Simulation summary

Calculations on the (211) facet of cubic ZnNi₆La₁₂ (space group No. 204) (no spin) with DFT (r2SCAN) yield an electron work function of 2.68 eV.
With DFT (r2SCAN), we obtain for the (20-23) surface of NiAs-type TiSb (space group P63/mmc) an electron work function of 4.24 eV.
With DFT (r2SCAN), we obtain for the (011) surface of CaNi5Si2 (space group Immm) (no spin) an electron work function of 2.84 eV.
Calculations on the (010) facet of orthorhombic Nb₃C₂ (space group No. 70) with DFT (r2SCAN) yield an electron work function of 3.82 eV.
With DFT (r2SCAN), we obtain for the (131) facet of orthorhombic PrCaSi₃ (space group No. 63) an electron work function of 3.57 eV.
Calculations on the (0001) facet of rhombohedral Ni₇Pr₂ (space group No. 166) with DFT (r2SCAN) yield an electron work function of 2.84 eV.
With r2SCAN+rVV10, we obtain for the (112̄0) facet of rhombohedral W₇Ti (space group No. 166) an electron work function of 4.92 eV.
Calculations on the (111) facet of monoclinic SnTe₅ (space group No. 10) with r2SCAN+rVV10 yield an electron work function of 4.81 eV.
With DFT (r2SCAN), we obtain for the (112) surface of Hf3InO (space group Cmcm) an electron work function of 4.12 eV.
Calculations on the (111) facet of cubic In₂RuLi (space group No. 225) with r2SCAN+rVV10 yield an electron work function of 3.56 eV.
With DFT (r2SCAN), we obtain for the (010) facet of monoclinic Sc₅Se₆ (space group No. 12) an electron work function of 3.30 eV.
With DFT (r2SCAN), we obtain for the (112̄) facet of triclinic Ir₂Co₁₃ (space group No. 2) an electron work function of 5.11 eV.
Calculations on the (101̄3) facet of trigonal Bi₂La₃Se (space group No. 164) with r2SCAN+rVV10 yield an electron work function of 3.10 eV.
Calculations on the (100) surface of Zr8O3N2 (space group C2/m) with DFT (r2SCAN) yield an electron work function of 4.04 eV.
With DFT (r2SCAN), we obtain for the (111) facet of B2 PtSc an electron work function of 3.54 eV.
Calculations on the (112̄1) facet of hexagonal Ru₃GdB₂ (space group No. 191) with DFT (r2SCAN) yield an electron work function of 3.98 eV.